Simulation summary

Ru-Rh-Zn-Sn compound RuRhZnSn (F-43m), Ga_Zn, site fraction 1/8
functional: GGA-PBEsol
substitutional energy: -0.48 eV

Ca-Cu compound Ca4Cu (Pm-3m), Li_Cu, site fraction 1/8
functional: r2SCAN meta-GGA
substitutional energy: 0.82 eV